At the r2SCAN+rVV10 level, Cu$_{2}$Nb$_{2}$Se$_{3}$S (P2$_{1}$/c) (treated as non-magnetic) shows a volume of 17.9 Å^3/atom.